DFT results

- Mg6InAl [No. 123], Ag_Mg (next to 2 Al, 2 In and 8 Mg), doped with 16.7% silver: TPSS electronic DOS in a window of about ±0.4 eV centered on the Fermi energy 0.396 states/eV per atom
- Y3Pd2Al7 [No. 166], Si_Al (6-fold site), doped with 14.3% silicon: DFT-HSE06 (remark: doubtful: the average over energy may be far from the value at the Fermi level itself, and can even change the other way) electronic DOS in a window of about ±0.4 eV centered on the Fermi energy 0.351 states/eV per atom
- Ag12Ga3Sn [No. 123], V_Ag^{×} (site 2 of 5), calculated in a cell of 32 atoms: DFT-PBEsol (remark: doubtful) electronic DOS in a window of about ±0.4 eV centered on the Fermi energy 0.359 states/eV per atom
- TaNbC2 [No. 2], V_C^{×} (site 2 of 5), calculated in a cell of 32 atoms: DFT-PBEsol electronic DOS in a window of about ±0.4 eV centered on the Fermi energy 0.349 states/eV per atom
- NbVS5 [P21/m], Ta substituting for V, 1 in 4: DFT-r2SCAN electronic DOS in a window of about ±0.4 eV centered on the Fermi energy 0.184 states/eV per atom, spin polarization P close to the Fermi level 43.31 %, cell spin magnetic moment 5.869 Bohr magnetons, largest on-site spin moment 1.693 Bohr magnetons
- TiPd [No. 123], In_Pd, 1 out of 16: r2SCAN+rVV10 electronic DOS in a window of about ±0.4 eV centered on the Fermi energy 1.095 states/eV per atom
- HfTaNbN3 [No. 156]: DFT-r2SCAN electronic DOS in a window of about ±0.4 eV centered on the Fermi energy 0.269 states/eV per atom
- HfPd3 [No. 221]: PBEsol+SOC (remark: doubtful: the average over energy may be far from the value at the Fermi level itself, and can even change the other way) electronic DOS in a window of about ±0.4 eV centered on the Fermi energy 0.604 states/eV per atom
- CrIrAl2 [No. 225], Cr_Ir^{×}, calculated in a cell of 32 atoms: DFT-HSE06 electronic DOS in a window of about ±0.4 eV centered on the Fermi energy 0.159 states/eV per atom, spin polarization P close to the Fermi level -2.20 %, cell spin magnetic moment 26.3 Bohr magnetons, largest on-site spin moment 3.397 Bohr magnetons
- Zn2Ga [I4/mmm]: HISS electronic DOS in a window of about ±0.4 eV centered on the Fermi energy 0.203 states/eV per atom
- SrAg7Zn5 [No. 5]: DFT-HSE06 electronic DOS in a window of about ±0.4 eV centered on the Fermi energy 0.295 states/eV per atom
- Y2CuAl3 [No. 156], Ag_Cu, 1 out of 4: DFT-HSE06 electronic DOS in a window of about ±0.4 eV centered on the Fermi energy 0.354 states/eV per atom
- ZrCo4Pd [F-43m], neutral Zr-on-Pd antisite, 24-atom cell: DFT-r2SCAN electronic DOS in a window of about ±0.4 eV centered on the Fermi energy 0.817 states/eV per atom, spin polarization P close to the Fermi level -48.64 %, cell spin magnetic moment 21.95 Bohr magnetons, largest on-site spin moment 1.689 Bohr magnetons
- Ca5In2 [No. 15], V_In^{×}, calculated in a cell of 28 atoms: DFT-HSE06 electronic DOS in a window of about ±0.4 eV centered on the Fermi energy 0.441 states/eV per atom
- LaNiSiN [No. 129], P_N, 1 out of 8: DFT-HSE06 electronic DOS in a window of about ±0.4 eV centered on the Fermi energy 0.351 states/eV per atom
- Ta2CN [No. 187]: HSEsol electronic DOS in a window of about ±0.4 eV centered on the Fermi energy 0.403 states/eV per atom